formula & space group & system & functional & remark & substitution energy [eV] \\
\hline
triclinic ZnIn₂SSe₃ & P1 & I(Se) (site 2 of 3), substituted fraction x = 1/15 & r2SCAN+rVV10 & doubtful: it includes the strain energy of another functional's geometry & 1.35 \\
triclinic In₂Al₂PSb₃ & P1 & Bi(Sb) (site 2 of 3), substituted fraction x = 1/12 & r2SCAN+SOC & doubtful: it includes the strain energy of another functional's geometry & 0.61 \\
tetragonal Ti₅Se₄ & I4/m & Ta(Ti) (12-fold site), substituted fraction x = 1/15 & r²SCAN & - & 0.51 \\
triclinic silver pyrotungstate & P1̄ & substitutional vanadium impurity at the tungsten site (5-fold site), substituted fraction x = 1/8 & HSE & - & 1.48 \\